Within r2SCAN ΔSCF on r2SCAN+rVV10 geometries, a C atom (in C2H6Al; bonded to 3 H and Al; C-Al 1.96 Å) of the adsorbed product of the step O-H* + AlMe3 → O-AlMe2* + CH4 on hydroxylated (-111) facet of m-HfO2 bearing 2.3 terminal and 2.3 bridging OH groups plus 2.3 adsorbed H2O per nm² (coverage 0.76 per nm²) (remark: its lab check passed, but had no case like this; the product may have lower forms) is found to have a C 1s binding energy (referenced to the vacuum level of the adsorbate-free surface, calibrated to one measured line) of 288.04 eV.
Oxygen-site sulfur adjacent to silicon-site tin (S_{O}–Sn_{Si}) in alpha-quartz SiO2 (charge +1, spin 1/2, about C1 symmetry, nucleus: O with 2 Si at 1.58 to 1.63 Å, 3.01 Å from the atom with the most spin) was studied in PBEsol on HSE06 geometries, where its ¹⁷O A_iso equals -0.92 MHz, its electron–nuclear dipolar coupling constant T for ¹⁷O (A∥ = A_iso + 2T) equals -6.82 MHz, its ¹⁷O quadrupolar coupling constant CQ equals -4.97 MHz and its Voronoi spin population of the atom equals 0.041 electrons.
An H on metal at an O vacancy holding one H (charge -1; with two electrons trapped on metals) in amorphous phase of In-Ga-Zn-O with 1:3:6 cation stoichiometry was studied in HSE06 on r2SCAN geometries (remark: such values missed their lab check, which had only other elements; a learned potential made the glass; some sites may ionize in a larger cell; some sites aren't minima in HSE06; some sites include a lasting rearrangement of the glass; most sites are probably less stable than at charge +1), where its average of abs(C_Q) for hydrogen-2 over the 6 sites where it is bound to 1 In and 1 Zn equals 0.067 MHz and its average of abs(C_Q) for hydrogen-2 over the 11 sites where it is bound to 2 Zn equals 0.063 MHz.
Within harmonic transition-state theory on rev-vdW-DF2, HCHO(ads) → CH2(ads) + O(ads) on Mo(110) at a CH2CHCHCH2 precoverage of 1.8 nm⁻² (1.12 nm² cell) (remark: this method missed its lab check on clean surfaces' barriers; the layer has a lower arrangement that the search missed) is found to have a log10 k_fwd (s⁻¹) at 200 °C of 8.9, a log10 k_fwd (s⁻¹) at 300 °C of 9.7, a log10 k_fwd (s⁻¹) at 400 °C of 10.2 and a log10 of the backward rate constant in site⁻¹ s⁻¹ at 300 °C and unit coverages of -5.4.
The etch step (*Si)2(*SiCl)Si• + PF5(g) → (*Si)2(*SiCl)SiF + PF4(g) (the dangling bond taking F from PF5) on Si(100)-(2×1), with one Cl on each dimer atom (1.18 nm² cell) was studied in HSE06-D3(BJ)//r2SCAN+rVV10 with a ωB97M-V cluster correction (remark: r2SCAN+rVV10 missed its lab check on barriers; semilocal DFT tends to lower or remove radicals' barriers), where its forward barrier from the adsorbed state equals 1.23 eV, its energy of the transition state with respect to the infinitely separated reactants equals 1.00 eV, its transition-state energy relative to the adsorbed products equals 1.41 eV and its effective barrier (largest energy rise from an earlier to a later state along the pathway, including desorption) equals 1.23 eV.
Within HSE06-D3(BJ)//r2SCAN+rVV10, the reaction O-H* + O-B(OH)2* → (O)2B(OH)* + H2O (condensation; following O-H* + BCl3 → O-BCl2* + HCl and then O-BCl2* + H2O → O-BCl(OH)* + HCl and then O-BCl(OH)* + H2O → O-B(OH)2* + HCl; the grafted B is bonded to one O of the surface) on hydroxylated α-Al2O3(0001), with 15.3 bridging OH per nm² (1.37 nm² cell) (remark: not checked against measurements; includes a rearrangement after desorption) is found to have a gaseous product desorption energy of -0.20 eV.
Within HSE, interstitial H (charge 0; as H on metal; nearest metals Ga at 1.8 Å, Ga at 1.9 Å, Ga at 2.4 Å, Ga at 2.9 Å and Ga at 3.0 Å) in glassy Ga2O3 (remark: not checked against measurements; a learned potential made the glass; the structure isn't a minimum in HSE06) is found to have an energy of this form relative to the mean of the charge states either side, positive when it is never stable, counting only the hydride at -1 of 2.37 eV.
Within RPBE//rev-vdW-DF2, CH3CH2OH(ads) → CH2CH2OH(ads) + H(ads) on Ru(0001) at a CO precoverage of 9.8 nm⁻² (1.02 nm² cell) (remark: any barrier to entering the layer is left out) is found to have a transition-state energy relative to the gas-phase reactant of 1.87 eV.
an intermediate in the insertion AlCl3(g) + GeH2(g) → Al(GeH2Cl)Cl2(g) (singlet, with both the old and the new bonds) was studied in PW6B95-D3(BJ)//ωB97X-D3(BJ) (remark: not checked against measurements), where its 298 K enthalpy referenced to the isolated reactants equals -124.1 kJ mol⁻¹.
Cleavage on the (211) plane of CuBe (space group Pm-3m) (cut between atomic planes 1.09 Å apart, with Cu and Be outermost on both sides) was studied in r²SCAN, where its unrelaxed separation energy at an opening displacement of 1.4 Å equals 3.220 J/m², its unrelaxed separation energy at an opening displacement of 1.9 Å equals 3.942 J/m², its unrelaxed separation energy at an opening displacement of 2.6 Å equals 4.427 J/m², its unrelaxed separation energy at an opening displacement of 3.6 Å equals 4.657 J/m² and its decohesion energy for complete rigid separation equals 4.731 J/m².
Within r²SCAN, a free-standing 1.74 nm thick (110) film of C1 Ta1 (space group Fm-3m) (11 atomic layers, 300 K, current along [1-10], by projection on atomic spheres) is found to have a fraction of the ballistic conductance carried by layer 1 from the top (Ta/C) of 15.0 %, a fraction of the ballistic conductance carried by layer 2 from the top (Ta/C) of 7.2 %, a fraction of the ballistic conductance carried by layer 3 from the top (Ta/C) of 7.0 %, a fraction of the ballistic conductance carried by layer 4 from the top (Ta/C) of 9.3 %, a fraction of the ballistic conductance carried by layer 5 from the top (Ta/C) of 8.0 % and a fraction of the ballistic conductance carried by layer 6 from the top (Ta/C) of 6.8 %.
A surface N atom (bonded to H and 2 Si, and to Ga of the adsorbate; 0.8 Å below the adsorbate-free surface's top heavy atom) beside intact adsorbed GaMe3 on a-Si3N4 whose surface holds 4.3 F and 4.3 NH per nm² (coverage 0.86 per nm²) was studied in HSE06 ΔSCF on r2SCAN+rVV10 geometries (remark: its lab check passed, but had no case like this; one small patch, and a learned potential made the glass; the surface is metastable, as it has a lower form), where its N 1s binding energy (referenced to the vacuum level of the adsorbate-free surface, calibrated to one measured line) equals 403.30 eV and its N 1s CLS relative to the substrate component equals 0.39 eV.
Hafnium-site chromium (Cr_{Hf}) in ordered Hf0.5Zr0.5O2 (space group Pc) (polar orthorhombic phase, Hf and Zr in alternate (001) planes, charge -2, spin 2, about C1 symmetry, nucleus: O with 2 Zr at 2.06 to 2.18 Å and 1 Hf at 2.11 Å, 2.5 Å from the atom with the most spin) was studied in HSE (remark: the sign means little, as η is near 1), where its ¹⁷O quadrupolar coupling constant CQ equals 1.51 MHz and its asymmetry parameter of the electric-field-gradient (EFG) tensor equals 0.99.
antimony interstitial in amorphous Ru70Ta30 (relaxed from the largest voids, mean over sites) was studied in r²SCAN (remark: a learned potential made the glass), where its QB(Sb) at the TS of the lowest-Ea hop equals -0.08 e, its VB(Sb) at the TS of the lowest-Ea hop equals 18.6 Å³, its μ(Sb) at the saddle point, lowest-barrier hop equals 0 Bohr magnetons and its nearest-neighbour distance of Sb at the saddle point of the lowest-barrier hop equals 2.55 Å.
a 2-atom Ag cluster on bare RuAl(110) (unreacted with the surface) was studied in r2SCAN+rVV10 (remark: this method missed its lab check; the program warned about an electronic state; the slab's magnetism may be an artefact), where its energy of the heaped or upright form relative to the flat-lying form equals 1.87 eV.
Rh on Ga's site in wurtzite GaN (space group P63mc) (charge -1, spin 3/2, about C3v symmetry, nucleus: Ga with 4 N at 1.90 to 1.97 Å, 3.19 Å from the atom with the most spin, mean of 3 alike) was studied in HSE, where its ⁶⁹Ga nuclear quadrupole coupling eQV_zz/h equals -13.6 MHz, its asymmetry parameter of the electric-field-gradient (EFG) tensor equals 0.26, its Voronoi spin population of the atom equals 0.006 electrons, its s-orbital spin population in the atom's PAW sphere equals 0.001 electrons, its Np↑ − Np↓ in the atom's PAW sphere equals 0.002 electrons and its d contribution to the site's PAW-sphere spin magnetisation equals 0.003 electrons.
Gold at an interstitial site (Au_{i}) in alpha-quartz GeO2 (in the lowest form on its migration path) was studied in r²SCAN (remark: a rival form or path lies close; not checked against measurements), where its charge-state +1 relaxation volume, Fermi level pinned to the valence band edge equals 20.9 Å³ and its relaxation volume of the defect with charge +1, electron chemical potential at the CBM equals 27.6 Å³.
The reaction Ga(CH3)3(g) → Ga(CH3)2* + CH3* (dissociative adsorption; Ga(CH3)2 goes to the Ge rest atom and CH3 to the Ge adatom) at an adatom and the nearest rest atom (bare Ge and bare Ge) on clean Ge(111)-(2×2) with adatoms (1.66 nm² cell) was studied in RPBE//r2SCAN+rVV10 (remark: not checked against measurements), where its ΔE_ads before reaction (negative if bound) equals 0.08 eV and its E(product) − E(separated reactants) equals -0.49 eV.
Within r2SCAN+rVV10, a slab model of the orthorhombic Pca21 Hf0.5Zr0.5O2 (100) surface (free-standing, 6 cation layers) (polar axis c, Hf and Zr in alternate planes, 1×2 cell, bare, doped with 1 Y for Hf and 1 interstitial H per 51 Å² cell, dopants in the second cation layer at the face with the lower vacuum level before doping) (remark: not checked against measurements; includes a move of the H to the surface) is found to have an Y solution energy with bixbyite Y2O3 and H2O as sources and monoclinic HfO2 as sink of -0.943 eV per Y and a doping-induced change in the vacuum-level step (face with the higher undoped vacuum level minus face with the lower) of 1.49 eV.
Within r2SCAN+rVV10, tetragonal (P42/nmc) ZrO2 co-doped with 3.12 at.% Ge and 3.12 at.% Ce (cation basis) (stress-free, one quasi-random Zr30GeCeO64 cell) (remark: not checked against measurements) is found to have a Hill average of the bulk modulus, KH of 191 GPa and a VRH shear modulus of 73 GPa.
An O atom (of a hydroxyl; neighbours In at 2.11 Å (which has 6 O), Zn at 2.13 Å (5 O); H at 1.008 Å; 1.01 Å from the defect) at interstitial H (charge +1; as a hydroxyl; nearest metals In at 2.5 Å, In at 2.6 Å, Zn at 2.6 Å, In at 2.7 Å and Zn at 2.7 Å) in amorphous phase of In-Ga-Zn-O with 5:1:3 cation stoichiometry was studied in r2SCAN with half a core hole (remark: such values missed their lab check; a learned potential made the glass), where its chemical shift of the O K absorption edge onset vs. the same atom with the defect absent equals 1.86 eV and its centre-of-gravity shift of the O K-edge absorption spectrum with respect to the same atom in the defect-free cell equals 1.99 eV.
An H atom (neighbours Zn at 1.63 Å (which has 3 O), Ga at 1.79 Å (4 O); nearest O at 2.42 and 2.50 Å) at interstitial H (charge -1; as H on metal; nearest metals Zn at 1.6 Å, Ga at 1.8 Å, Ga at 2.9 Å, Zn at 3.1 Å and Zn at 3.2 Å) in gallium zinc oxide (amorphous, 2 Ga per 1 Zn) was studied in LAK on r2SCAN geometries (remark: such values missed their lab check, which had only other elements; a learned potential made the glass; usually not the lowest form at this charge), where its nuclear quadrupole coupling constant C_Q of ²H equals 0.052 MHz and its EFG tensor asymmetry equals 0.64.
Oxygen-site nitrogen adjacent to an oxygen vacancy (N_{O}–V_{O}) in periclase (MgO) (charge 0, spin 1/2, about C2v symmetry, nucleus: O with 6 Mg at 2.09 to 2.13 Å, 2.09 Å from the atom with the most spin, mean of 4 alike) was studied in HSE, where its oxygen-17 hyperfine interaction tensor eigenvalue closest to zero equals -13.2 MHz, its intermediate-magnitude principal value of the ¹⁷O hyperfine tensor equals -13.2 MHz, its largest-magnitude principal value of the ¹⁷O hyperfine tensor equals -22.3 MHz and its core spin-polarisation contribution to A_iso(¹⁷O) equals 2.14 MHz.
the reaction Rh(cod)(Cp)* → Rh(cyclo[CH2CH2CHCHCH2CHCHCH])(Cp)* + H* on Rh(211) (cod: 1,5-cyclooctadiene) was studied in harmonic transition-state theory on rev-vdW-DF2 (remark: this method missed its lab check on barriers; an adsorbate's ring lies on the surface, and has nearly left its metal), where its log10 k_fwd (s⁻¹) at 200 °C equals 9.7, its log10 k_fwd (s⁻¹) at 300 °C equals 10.3, its log10 k_fwd (s⁻¹) at 400 °C equals 10.7 and its log10 of the backward rate constant in site⁻¹ s⁻¹ at 300 °C and unit coverages equals -1.2.